Computed values

Task: estimate the r²SCAN+rVV10 result for C16H14N2O3S (space group P-1).
Answer: n(N 2p) per atom summed over filled states 3.9, centroid of the occupied N 2p PDOS (E<sub>VBM</sub> = 0) -4.71 eV, n(S 3p) per atom summed over filled states 1.4 and centroid of the occupied S 3p PDOS (E<sub>VBM</sub> = 0) -7.86 eV

Task: estimate the r²SCAN+U result for MgMnV4O12 (space group C2).
Answer: unsigned quadrupole coupling constant (QCC) of Mn 14.1 MHz and highest zero-field quadrupole resonance frequency of the Mn nuclei 3.83 MHz

Task: estimate the r²SCAN+rVV10 result for Ca<sub>6</sub>Sn<sub>2</sub>NSe (space group Fm-3m).
Answer: density of states at the Fermi energy including spin-orbit interaction 0.54 per eV per atom

Task: estimate the r²SCAN+U result for Ag<sub>2</sub>FeF<sub>5</sub> (space group Immm).
Answer: spacing between the uppermost valence band and the next one of like spin 0.07 eV

Q: What does r²SCAN give for Ba<sub>2</sub>Pt<sub>4</sub>AuAs<sub>3</sub> (space group P-4m2)?
A: The n(Ba 5p) per atom summed over filled states is 6.0, the mean energy of the filled barium 5p states measured from the Fermi level is -13.17 eV, the n(Pt 5d) per atom summed over filled states is 9.1, the mean energy of the filled platinum 5d states measured from the Fermi level is -3.22 eV, the n(Au 5d) per atom summed over filled states is 9.7 and the mean energy of the filled gold 5d states measured from the Fermi level is -4.33 eV.

Q: What does r²SCAN shifted to the HSE06 gap give for Nd<sub>3</sub>Si<sub>2</sub>S<sub>8</sub>I (space group C2/c) (remark: 4f levels left out)?
A: The direct absorption onset at α = 1 μm⁻¹ is 3.75 eV, the calculated absorption threshold measured from the band-gap energy is 0.24 eV, the direct absorption onset at α = 10 μm⁻¹ is 4.07 eV, the direct-transition absorption coefficient α(589 nm) is 0.00 per μm and the ideal solar cell efficiency for a 0.5 μm thick absorber with direct absorption only is 0.5 %.

Task: estimate the r²SCAN result for YNi<sub>3</sub>Sn<sub>2</sub> (space group P-62m).
Answer: optical absorption per unit volume of a small spherical particle in water between 400 and 700 nm 20 μm²/μm³ and optical absorption per unit volume of a small spherical particle in water between 700 and 1350 nm 6.7 μm²/μm³

Task: estimate the r²SCAN+rVV10 result for Ca4Te2SeS (space group P2/m).
Answer: effective mass of holes in the b direction 0.50 m₀, effective mass of holes in the a direction 0.55 m₀ and out-of-plane hole effective mass (⊥ ab) 1.1 m₀